As measured, Ag (Fm-3m) has a mean surface energy of 1.14 J/m² (crystal-vapour).
Task: estimate the PET-OMat-S (machine-learned potential) result for the (0001) surface of silver [#166] (4.9-Å-thick slab).
Answer: specific surface energy 0.7 J m⁻²

Q: What does r2SCAN+SOC give for a Pb_Ge^{×} center (next to 3 Ge and 1 Si) in Ge2PbSi [#156] (36 atoms per supercell, pure elements as reference) (remark: doubtful: it includes the strain energy of another functional's geometry)?
A: The defect formation enthalpy ΔHf is 0.5 eV.